Within r2SCAN meta-GGA, a Zn atom (neighbours O at 1.94, 1.95, 1.98 and 2.11 Å; H at 1.90 Å; nearest metal Zn at 2.69 Å; 1.9 Å from the defect) at interstitial H (charge 0; as H on metal; nearest metals Zn at 1.7 Å, Zn at 1.9 Å, Ga at 3.1 Å, Zn at 3.4 Å and Ga at 3.6 Å) in Ga-Zn-O in the amorphous phase (Ga:Zn at. ratio 1:1) (remark: a learned potential made the glass; the structure isn't a minimum in HSE06; the isotropic part lacks core polarization; this form is never the stable one in HSE06) is found to have an a_iso(⁶⁷Zn) of -42.2 MHz, a smallest-magnitude principal value of the ⁶⁷Zn hyperfine tensor of -33.5 MHz, an intermediate-magnitude principal value of the ⁶⁷Zn hyperfine tensor of -38.6 MHz and a principal ⁶⁷Zn HFCC (largest in magnitude) of -54.5 MHz.
Within LAK on r2SCAN geometries, a Zn atom (neighbours O at 1.94, 2.15 and 2.26 Å; H at 1.62 Å; nearest metal Zn at 2.80 Å; 1.34 Å from the defect) at an O vacancy holding one H (charge 0; as H on metal; the missing O was bonded to 1 In and 2 Zn; nearest metals Zn at 1.3 Å, Zn at 2.1 Å, In at 2.1 Å, Ga at 3.1 Å and Zn at 3.7 Å) in low-density non-crystalline InGaZnO4 (mass density 5.53 g/cm³) (remark: not checked against measurements; a learned potential made the glass; it may ionize in a larger cell; the isotropic part lacks core polarization; this form is never the stable one in HSE06) is found to have an a_iso(⁶⁷Zn) of 70.4 MHz, a smallest-magnitude principal value of the ⁶⁷Zn hyperfine tensor of 61.9 MHz, an intermediate-magnitude principal value of the ⁶⁷Zn hyperfine tensor of 65.9 MHz and a principal ⁶⁷Zn HFCC (largest in magnitude) of 83.5 MHz.
Within LAK on r2SCAN geometries, a Zn atom (neighbours O at 1.85, 1.96, 2.09 and 2.13 Å; nearest metal Zn at 2.80 Å; 5.38 Å from the defect) at an O vacancy (charge +1; the missing O was bonded to 4 Zn; nearest metals Zn at 1.8 Å, Zn at 1.9 Å, Zn at 2.0 Å, Zn at 2.4 Å and Zn at 3.1 Å) in Ga-Zn-O in the amorphous phase (Ga:Zn at. ratio 1:5) (remark: not checked against measurements; a learned potential made the glass; the isotropic part lacks core polarization; this form is never the stable one in HSE06) is found to have an a_iso(⁶⁷Zn) of 11.0 MHz, a smallest-magnitude principal value of the ⁶⁷Zn hyperfine tensor of 10.2 MHz, an intermediate-magnitude principal value of the ⁶⁷Zn hyperfine tensor of 10.5 MHz and a principal ⁶⁷Zn HFCC (largest in magnitude) of 12.4 MHz.
A Zn atom (neighbours O at 1.90, 1.93, 1.99 and 2.14 Å; H at 1.70 Å; nearest metal Zn at 3.02 Å; 1.7 Å from the defect) at interstitial H (charge 0; as H on metal; nearest metals Zn at 1.7 Å, In at 2.0 Å, Zn at 2.3 Å, In at 2.8 Å and In at 2.9 Å) in In-Zn-O in the amorphous phase (In:Zn at. ratio 1:2) was studied in HSE06 on r2SCAN geometries (remark: a learned potential made the glass; the structure isn't a minimum in HSE06; the isotropic part lacks core polarization; this form is never the stable one in HSE06), where its a_iso(⁶⁷Zn) equals -56.7 MHz, its smallest-magnitude principal value of the ⁶⁷Zn hyperfine tensor equals -40.7 MHz, its intermediate-magnitude principal value of the ⁶⁷Zn hyperfine tensor equals -57.3 MHz and its principal ⁶⁷Zn HFCC (largest in magnitude) equals -72.0 MHz.
Within r2SCAN meta-GGA, a Zn atom (neighbours O at 1.89, 1.95 and 2.00 Å; H at 1.67 Å; nearest metal Zn at 3.01 Å; 1.67 Å from the defect) at an O vacancy holding one H (charge 0; as H on metal; the missing O was bonded to 1 In, 2 Ga and 1 Zn; nearest metals Ga at 1.7 Å, Ga at 1.9 Å, Zn at 1.9 Å, In at 2.6 Å and Ga at 3.2 Å) in amorphous mixed oxide of indium, gallium and zinc in the atomic proportions 1:3:6 (remark: not checked against measurements; a learned potential made the glass; the isotropic part lacks core polarization; this form is never the stable one in HSE06) is found to have an a_iso(⁶⁷Zn) of 37.3 MHz, a smallest-magnitude principal value of the ⁶⁷Zn hyperfine tensor of 31.6 MHz, an intermediate-magnitude principal value of the ⁶⁷Zn hyperfine tensor of 35.5 MHz and a principal ⁶⁷Zn HFCC (largest in magnitude) of 44.7 MHz.
Within r2SCAN meta-GGA, a Zn atom (neighbours O at 1.93, 1.97 and 2.02 Å; H at 2.25 Å; nearest metal Zn at 2.89 Å; 2.18 Å from the defect) at an O vacancy holding one H (charge 0; as H on metal; the missing O was bonded to 1 Ga and 3 Zn; nearest metals Ga at 1.8 Å, Zn at 2.1 Å, Zn at 2.2 Å, Zn at 3.0 Å and Ga at 3.3 Å) in Ga-Zn-O in the amorphous phase (Ga:Zn at. ratio 1:2) (remark: not checked against measurements; a learned potential made the glass; the isotropic part lacks core polarization; this form is never the stable one in HSE06) is found to have an a_iso(⁶⁷Zn) of 82.9 MHz, a smallest-magnitude principal value of the ⁶⁷Zn hyperfine tensor of 77.0 MHz, an intermediate-magnitude principal value of the ⁶⁷Zn hyperfine tensor of 82.4 MHz and a principal ⁶⁷Zn HFCC (largest in magnitude) of 89.2 MHz.
Within HSE06 on r2SCAN geometries, a Zn atom (neighbours O at 1.93, 1.93, 1.94 and 2.05 Å; H at 1.69 Å; nearest metal Zn at 2.74 Å; 1.69 Å from the defect) at interstitial H (charge 0; as H on metal; nearest metals Zn at 1.7 Å, In at 2.1 Å, Zn at 2.6 Å, In at 2.8 Å and In at 3.0 Å) in amorphous In-Ga-Zn oxide (In:Ga:Zn = 2:1:1) (remark: a learned potential made the glass; the structure isn't a minimum in HSE06; the isotropic part lacks core polarization; this form is never the stable one in HSE06) is found to have an a_iso(⁶⁷Zn) of -48.4 MHz, a smallest-magnitude principal value of the ⁶⁷Zn hyperfine tensor of -30.2 MHz, an intermediate-magnitude principal value of the ⁶⁷Zn hyperfine tensor of -45.9 MHz and a principal ⁶⁷Zn HFCC (largest in magnitude) of -69.1 MHz.
A Zn atom (neighbours O at 1.91, 1.99, 2.19, 2.22 and 2.39 Å; H at 2.02 Å; nearest metal Ga at 2.83 Å; 2.02 Å from the defect) at interstitial H (charge 0; as H on metal; nearest metals Zn at 1.7 Å, Zn at 2.0 Å, Zn at 3.0 Å, Zn at 3.2 Å and In at 3.3 Å) in amorphous mixed oxide of indium, gallium and zinc in the atomic proportions 1:1:4 was studied in HSE06 on r2SCAN geometries (remark: a learned potential made the glass; the structure isn't a minimum in HSE06; the isotropic part lacks core polarization; this form is never the stable one in HSE06), where its a_iso(⁶⁷Zn) equals -33.2 MHz, its smallest-magnitude principal value of the ⁶⁷Zn hyperfine tensor equals -27.0 MHz, its intermediate-magnitude principal value of the ⁶⁷Zn hyperfine tensor equals -32.8 MHz and its principal ⁶⁷Zn HFCC (largest in magnitude) equals -39.8 MHz.